DFT results

According to transition-state theory on optB88-vdW//r²SCAN+rVV10, (1-ethyl-1,4-cyclohexadiene)(ethylbenzene)ruthenium adsorbed on a full inhibitor layer of bis(dimethylamino)dimethylsilane (bound by SiMe2(NMe2)2 → SiC6H17N2* + ½ H2; 1.9 per nm²), less one molecule per cell, on bare Ru(0001) (1.57 nm² cell) (remark: not checked against measurements; with estimated vibrations) has an Arrhenius Ea for molecular desorption at 250 °C of 1.35 eV, a log10 of the first-order rate constant for molecular desorption in s⁻¹ at 150 °C of 1.0, a log10 of the first-order rate constant for molecular desorption in s⁻¹ at 250 °C of 4.1 and a log10 of the first-order rate constant for molecular desorption in s⁻¹ at 350 °C of 6.2. At the rev-vdW-DF2//r²SCAN+rVV10 level, the etch step Cl2(g) → 2 Cl (each on 3 Rh) (Cl2 breaking its Cl-Cl bond) on bare Rh(111) (0.99 nm² cell) (remark: not checked against measurements; its electronic state is in doubt; r2SCAN+rVV10's magnetism here may be an artefact) shows a reaction energy with the separated reactants as the zero of energy of -4.27 eV. According to optB88-vdW//rev-vdW-DF2, HCl* → Cl* + H* on C-precovered Mo(110) (5.3 C/nm²) (surface cell area 1.12 nm²) (remark: the same calculation in rev-vdW-DF2 missed its lab check on clean surfaces' barriers; an adsorbed state may be short-lived; the layer has a lower arrangement that the search missed; the saddle is mainly another motion than the bond's breaking) has an activation barrier relative to the adsorbed reactant of 0.04 eV. According to transition-state theory on rev-vdW-DF2//r²SCAN+rVV10, the reaction Mo(PhEt)2 → C16H19Mo* + H* (by C-H scission, on the surface's metal atoms; Mo(PhEt)2 = bis(ethylbenzene)molybdenum) at a full inhibitor layer of ethanol (bound by EtOH → C2H5O* + ½ H2; 6.7 per nm²) on bare TiN(100) (1.78 nm² cell, gas at 10 Pa) (remark: not checked against measurements; no saddle was found; the products lie above the transition state; with estimated vibrations) has a log10 of the reactive sticking coefficient at 250 °C of -24.8. At the optB88-vdW//rev-vdW-DF2 level, the reaction Sc(MeCp)2* → Sc(MeCp)* + (MeCp)* on Al/Sc-terminated Al3Sc(111) (remark: the same calculation in rev-vdW-DF2 missed its lab check; DFT didn't follow the whole path) shows an activation barrier relative to the adsorbed reactant of 0.54 eV. According to ωB97M-V//ωB97X-D3(BJ), the gas-phase dissociative ionization e⁻ + SnMe3(OiPr) → SnMe3 + OiPr⁺ (rearranged) + 2 e⁻ (remark: not checked against measurements) has a 0 K thermochemical threshold energy of 9.13 eV. At the RPBE//r²SCAN+rVV10 level, the etch step (*Ge)2(*SiH)Ge(OH) + H2O(g) + H2O(g) → (*Ge)2Ge(OH)2 + *SiH2 + H2O(g) (H2O breaking the Ge-Si dimer bond, with a second H2O as the proton's relay) on H-terminated Si₀.₅Ge₀.₅(100)-(2×1) surface with one H per dimer atom (1.22 nm² surface cell) (remark: r2SCAN+rVV10 missed its lab check on barriers; a higher saddle may lie on the way; a lower path may exist; one random arrangement of the alloy; the saddle covers only part of the step) shows an activation energy Ea, referenced to the adsorbed state of 1.72 eV, an ETS relative to the separated reactants of 1.41 eV and an energy barrier of the back reaction from the adsorbed products of 1.11 eV. According to r²SCAN+rVV10, polar orthorhombic (Pca21) Hf0.5Zr0.5O2 with Ga on 3.12% of the cation sites and Ta on 3.12% of the cation sites (stress-free, one quasi-random Hf15Zr15GaTaO64 cell, uniform polarization reversal with the polar and spacer layers swapping roles) (remark: this method missed its lab check; another path to the same state is lower; real films switch at far lower fields) has an intrinsic coercive field from the maximum slope of the switching path, forward of 13.6 MV/cm and an intrinsic switching field from the maximum slope of the energy path, backward of 14.0 MV/cm. According to HSE06 on r²SCAN geometries, an O atom (bonded to 2 In and 2 Zn; 3.05 Å from the defect) at an O vacancy (charge 0; the missing O was bonded to 1 In, 1 Ga and 2 Zn; nearest metals Ga at 1.7 Å, In at 1.9 Å, Zn at 2.0 Å, Zn at 2.6 Å and Ga at 2.8 Å) in amorphous In-Ga-Zn oxide (In:Ga:Zn = 2:1:3) (remark: such values missed their lab check; a learned potential made the glass; it may ionize in a larger cell) has a C_Q(¹⁷O) of 3.48 MHz. At the DD-r²SCAN level, a Si-site vacancy (VSi) in hafnon (hafnium orthosilicate) (spin-polarized, total moment 1 μB at charge state -1 and 2 μB at charge state -2, not the lowest-energy structure but a metastable one at charge state -1) (remark: may be a broken-symmetry spin state; one charge is never the lowest (negative U); the spin is unsure) shows a (-/2-) thermodynamic transition level above the valence band edge of 3.14 eV and a (-/2-) thermodynamic transition level below the conduction band edge of 5.44 eV. According to LAK on r²SCAN geometries, an O atom (bonded to 3 In and 1 Ga; 2.72 Å from the defect) at an O vacancy (charge 0; the missing O was bonded to 2 In, 1 Ga and 1 Zn; nearest metals Ga at 1.6 Å, In at 1.8 Å, Zn at 2.3 Å, In at 2.7 Å and In at 3.5 Å) in amorphous oxide with a metal composition of In:Ga:Zn = 5:1:6 (remark: such values missed their lab check; a learned potential made the glass; the sign means little, as η is near 1) has a C_Q(¹⁷O) of -1.31 MHz. According to rev-vdW-DF2, the reaction Al(dmap)Cl2* → Al(dmap)Cl* + Cl* on Al/Ni-terminated NiAl(110) (dmap: 1-dimethylamino-2-propoxide) (remark: this method puts whole depositions too far uphill; an adsorbate has partly split) has a surface reaction energy ΔE, each adsorbate in its own cell of 0.17 eV.